Simulation summary

formula & case & functional & remark & BDE(0 K) [eV] \\
\hline
reaction TiCl$_{3}$(NH$_{2}$)(g) → TiCl$_{3}$(g) + NH$_{2}$(g) & - & B2GP-PLYP-D3(BJ)//ωB97X-D3(BJ) & not checked against measurements & 3.51 \\
the gas-phase dissociation S2Cl2 → SCl + SCl & parent molecule: disulfur dichloride & B2GP-PLYP-D3(BJ)//ωB97X-D3(BJ) & not checked against measurements & 2.58 \\
the gas-phase dissociation EtNH2 → CH3CHNH2 + H & parent molecule: ethylamine & CCSD(T)//ωB97X-D3(BJ) & not checked against measurements & 3.89 \\
gas-phase dissociation TiCp2Me → TiCpMe + Cp & - & ωB97M-V//ωB97X-D3(BJ) & not checked against measurements & 3.90 \\
reaction B(SiH$_{3}$)Cl$_{2}$(g) → BCl$_{2}$(g) + SiH$_{3}$(g) & - & B2GP-PLYP-D3(BJ)//ωB97X-D3(BJ) & not checked against measurements & 3.62 \\
InBrI → InI + Br (gas phase) & - & CCSD(T)//ωB97X-D3(BJ) & not checked against measurements & 1.47 \\
gas-phase dissociation SnF4(NHMe2) → SnF4 + HNMe2 & - & PBE0-D3(BJ)//ωB97X-D3(BJ) & not checked against measurements & 1.41 \\
the gas-phase dissociation Y(vinyl)Cl2 → YCl2 + C2H3 & - & CCSD(T)//ωB97X-D3(BJ) & not checked against measurements & 3.53 \\
the gas-phase dissociation TiHCl → TiCl + H & - & CCSD(T)//ωB97X-D3(BJ) & not checked against measurements & 2.88 \\
the gas-phase dissociation CF3CHFCHF2 → CHF2CHF + CF3 & parent molecule: 1,1,1,2,3,3-hexafluoropropane & r²SCAN-D4//ωB97X-D3(BJ) & not checked against measurements & 3.66 \\
H$_{2}$O$_{2}$ → HO$_{2}$ + H (gas phase) & parent molecule: hydrogen peroxide & B2GP-PLYP-D3(BJ)//ωB97X-D3(BJ) & not checked against measurements & 3.55 \\
VOCl → VO + Cl (gas phase) & - & PBE0-D3(BJ)//ωB97X-D3(BJ) & not checked against measurements & 4.29 \\
gas-phase dissociation MoCpF2 → MoF2 + Cp & - & PBE0-D3(BJ)//ωB97X-D3(BJ) & not checked against measurements; a ground state's spin is unsure & 3.53 \\
gas-phase dissociation BHEt → BEt + H & - & ωB97M-V//ωB97X-D3(BJ) & not checked against measurements & 3.11 \\
gas-phase dissociation ZnCl2(NMe3) → ZnCl(NMe3) + Cl & - & ωB97M-V//ωB97X-D3(BJ) & not checked against measurements & 4.71 \\
gas-phase dissociation AsHPh → AsPh + H & - & PBE0-D3(BJ)//ωB97X-D3(BJ) & not checked against measurements & 2.83 \\
GeH$_{2}$(C$_{2}$H$_{4}$) → GeH(C$_{2}$H$_{4}$) + H (gas phase) & - & PBE0-D3(BJ)//ωB97X-D3(BJ) & not checked against measurements & 2.77 \\
the gas-phase dissociation SnMe(NMe2) → Sn(NMe2) + CH3 & - & r²SCAN-D4//ωB97X-D3(BJ) & not checked against measurements & 2.24 \\
gas-phase dissociation SeH(NMe2) → Se(NMe2) + H & - & PBE0-D3(BJ)//ωB97X-D3(BJ) & not checked against measurements & 2.61 \\
the gas-phase dissociation B(SiH3)3 → B(SiH3)2 + SiH3 & - & PBE0-D3(BJ)//ωB97X-D3(BJ) & not checked against measurements & 3.40 \\
the gas-phase dissociation Fe(allyl) → Fe + allyl & - & r²SCAN-D4//ωB97X-D3(BJ) & not checked against measurements; a ground state's spin is unsure & 1.70 \\
reaction HfCl$_{4}$(CO)(g) → HfCl$_{4}$(g) + CO(g) & - & ωB97M-V//ωB97X-D3(BJ) & not checked against measurements & 0.23 \\
the gas-phase dissociation BH2(NH2) → BH(NH2) + H & - & B2GP-PLYP-D3(BJ)//ωB97X-D3(BJ) & not checked against measurements & 4.45 \\
Al–SiH$_{3}$O bond cleavage in gas-phase Al(OSiH$_{3}$) & - & B2GP-PLYP-D3(BJ)//ωB97X-D3(BJ) & not checked against measurements & 5.99 \\
the gas-phase dissociation SeEt2 → SeEt + C2H5 & - & ωB97M-V//ωB97X-D3(BJ) & not checked against measurements & 2.55 \\
gas-phase dissociation Mo(cod)(CO)3 → Mo(cod)(CO)2 + CO & cod: 1,5-cyclooctadiene & B2GP-PLYP-D3(BJ)//ωB97X-D3(BJ) & not checked against measurements & 2.04 \\
gas-phase dissociation Ir(MeCp)(cod) → Ir(cod) + MeCp & cod: 1,5-cyclooctadiene & ωB97M-V//ωB97X-D3(BJ) & not checked against measurements & 5.06 \\
gas-phase dissociation GeMe3Et → GeMe3 + C2H5 & - & B2GP-PLYP-D3(BJ)//ωB97X-D3(BJ) & not checked against measurements & 3.25 \\
gas-phase dissociation SiMe2(OEt)2 → SiMe(OEt)2 + CH3 & - & ωB97M-V//ωB97X-D3(BJ) & not checked against measurements & 4.15 \\
gas-phase dissociation EtOH → OEt + H & parent molecule: ethanol & CCSD(T)//ωB97X-D3(BJ) & not checked against measurements; a structure keeps a stray imaginary mode & 4.42 \\
the gas-phase dissociation Pt(CO)2(PH3) → Pt(CO)(PH3) + CO & - & CCSD(T)//ωB97X-D3(BJ) & not checked against measurements & 0.84 \\
reaction BH$_{2}$(CF$_{3}$)(g) → BH$_{2}$(g) + CF$_{3}$(g) & - & B2GP-PLYP-D3(BJ)//ωB97X-D3(BJ) & not checked against measurements & 4.31 \\